DFT results

Q: What does PBE+U give for Cr2CdS4 thiospinel (biaxially strained by +1% in the (001) plane)?
A: The calculated electronic band gap is 1.2 eV.
In experiments on unstrained Cr2CdS4 (spinel, Fd-3m), the optical gap is 1.57 eV (absorption edge).

Q: What does LDA give for AlB3N2P2 (P-6m2) (in the GaB3N2P2 lattice) (remark: doubtful: the gap is so narrow that the bands may be crossed or inverted)?
A: The calculated electronic band gap is 0.1 eV.

Q: What does HSEsol give for MnInSr2O5F (Pmmm) (remark: not the ground state)?
A: The calculated electronic band gap is 0.0 eV.

Q: What does HSE03 give for ordered LiIn0.5Ga0.5O2 (P-6m2)?
A: The calculated electronic band gap is 3.2 eV.

Q: What does HSE06 give for a sheet of ScBi2SbTe6?
A: The calculated electronic band gap is 1.3 eV.

Q: What does PBE give for CoBN2 (P-6m2)?
A: The calculated electronic band gap is 0.0 eV.

Q: What does SCAN give for Ni3CoGe2Si2 (P4mm) (+0.8% [001] uniaxial strain)?
A: The calculated electronic band gap is 0.0 eV.

Q: What does HSE06@PBE give for SnGeSi2O8 (P2/m) (+1.2% biaxial strain in the (001) plane)?
A: The calculated electronic band gap is 3.8 eV.

Task: estimate the GW (G0W0@PBE) result for ordered Sc0.5Ga0.5N (R-3m).
Answer: calculated electronic band gap 2.6 eV

Q: What does PBE give for V2H (C2/m)?
A: The calculated electronic band gap is 0.0 eV.
In experiments on VH0.5 (alloy), the band gap is 0 eV (a metal, no gap).

Q: What does HSE06+D3(BJ) give for Mg3SeTe2 (Imm2) (+3% [100] uniaxial strain)?
A: The calculated electronic band gap is 3.1 eV.

Task: estimate the HSE06@PBE result for BiSb3Se2Te3S (Cm) (remark: doubtful: the step to a band edge, which was taken from another method's bands, may not hold here).
Answer: calculated electronic band gap 0.0 eV

Q: What does RPBE give for a sheet of SnZrSe4 (in-plane uniaxial ε = +1.2%, ⊥ shortest lattice translation)?
A: The calculated electronic band gap is 0.0 eV.

Task: estimate the r2SCAN result for TaMo2 (Fmmm) (+1.5% biaxial strain in the (001) plane).
Answer: calculated electronic band gap 0.0 eV

Task: estimate the PBE result for cubic NbKO3.
Answer: calculated electronic band gap 1.5 eV

Task: estimate the PBE result for Sn2AsBr (Pmn21) (biaxially strained by +2% in the (010) plane).
Answer: calculated electronic band gap 0.5 eV